monoclinic La5P4S [C2/m], selenium atom occupying a phosphorus lattice site (site 1 of 2), substitution level 1/12 by PET-OMat-S (machine-learned potential) => substitution energy -1.06 eV